Simulation summary

Task: estimate the HISS result for the (100) FePt2Ni8 surface in C2/m (d_slab = 12.3 Å) (remark: doubtful: the cells may be in different spin or electronic states, so their differences needn't come from the stated change).
Answer: density of states within about 0.2 eV of the Fermi level 0.215 states/eV per atom, spin polarisation near the Fermi level 3.29 % and largest spin moment on one atom 3.291 μB

Task: estimate the HSE06 result for BaPtN in P4_2/mmc.
Answer: density of states within about 0.4 eV of the Fermi level 0.239 states/eV per atom

Q: What does mBEEF give for L12 triiron aluminide?
A: The density of states within about 0.4 eV of the Fermi level is 0.459 states/eV per atom, the spin polarisation near the Fermi level is -48.32 % and the largest spin moment on one atom is 2.482 μB.
As measured, Fe3Al (D03, Fm-3m) has an ordered moment of 1.46 μB (for Fe, Fe1 site).

Task: estimate the r2SCAN result for SrRh2Zn2 in I4/mmm.
Answer: volume 19 Å³ per atom

Task: estimate the PET-MAD-S 1.6 (machine-learned potential) result for Cu2P in P4/nmm.
Answer: formation energy 0.0 eV per atom

Q: What does HSEsol+SOC give for the (11-20) surface of BaSiF6 in R-3m (10.8 Å film)?
A: The calculated band gap is 9.2 eV.

Task: estimate the mBEEF result for the (010) Ta2SnO6 surface in C2/m (d_slab = 5.8 Å) (remark: doubtful: it includes the strain energy of another functional's geometry).
Answer: surface energy 0.7 J/m²

Task: estimate the optB88-vdW result for neutral Mg_Au in BaMgAu2Ga in I-4m2 (25-atom supercell, referenced to the pure elements) (remark: doubtful: it includes the strain energy of another functional's geometry).
Answer: formation energy 1.4 eV

Q: What does PBEsol give for Mn_Ge (site 5 of 7) in Ge7C in Imm2 (substituted fraction x = 1/28)?
A: The net spin moment of the cell is 2.964 μB and the largest spin moment on one atom is 2.797 μB.

Q: What does BEEF-vdW give for neutral Vac_Ti in Ti2VSi6 in C222 (36-atom simulation cell)?
A: The density of states within about 0.4 eV of the Fermi level is 0.410 states/eV per atom.

Q: What does PBEsol give for the (010) K2AgAuS2 surface in C2/m (d_slab = 9.5 Å)?
A: The electron affinity is 2.5 eV.

Q: What does HISS give for neutral V_Co in RhCo2Al4 in R-3m (28-atom simulation cell)?
A: The density of states within about 0.4 eV of the Fermi level is 0.324 states/eV per atom.